the (100) intermetallic LaIrSn3 surface (I4mm) (slab thickness = 9.5 Å) was studied in optB88-vdW (remark: doubtful: it includes the strain energy of another functional's geometry), where its E_surf equals 0.68 J/m^2.

Within r²SCAN+SOC, the (110) intermetallic Ti2TaMo3 surface (P4mm) (slab thickness = 6.7 Å) (remark: doubtful: it includes the strain energy of another functional's geometry) is found to have an E_surf of 2.48 J/m^2.

the (10-10) cadmium carbodiimide surface (R-3m) (slab thickness = 6.1 Å) was studied in WC (remark: doubtful: it includes the strain energy of another functional's geometry), where its E_surf equals 0.65 J/m^2.

The (10-10) surface plane of Y3PtZn3Si2 (yttrium platinum zinc silicide) (P-62m) (slab thickness = 5.9 Å) was studied in LDA (remark: doubtful: it includes the strain energy of another functional's geometry), where its E_surf equals 1.65 J/m^2.